orthorhombic SnZrPb₂O₆ in Amm2 by SevenNet-l3i5 (machine-learned potential) => lowest zone-centre optic mode frequency (negative when imaginary) -64.68 cm-1
tetragonal ordered Zr₀.₅Ti₀.₅O₂ in I4̄m2, -3% biaxial strain in the (001) plane, other dimensions held by rigid-ion Morse (force field) => lowest zone-centre optic mode frequency (negative when imaginary) 228.0 cm-1
rhombohedral CuAgCl₂ in R3̄m by DFT (PBEsol) => lowest zone-centre optic mode frequency (negative when imaginary) -42.84 cm-1
monoclinic ZrSi₂Ge₃ in Cm by PET-OMAD-S (machine-learned potential) => lowest zone-centre optic mode frequency (negative when imaginary) 53.65 cm-1
InBPSb in Pmm2 by DFT (PBE) => lowest zone-centre optic mode frequency (negative when imaginary) 51.04 cm-1
HfTi3Se8 in P-43m by GFN1-xTB (tight binding) => lowest zone-centre optic mode frequency (negative when imaginary) -35.47 cm-1
hcp Ir, +2% biaxial strain in the (0001) plane by DFT (PBEsol) => lowest zone-centre optic mode frequency (negative when imaginary) 127.2 cm-1
Zr6Au2Cu in C2/m by EAM (force field) (remark: doubtful: it relaxed to a cell whose proportions differ from the given one's by over 8%) => lowest zone-centre optic mode frequency (negative when imaginary) 54.48 cm-1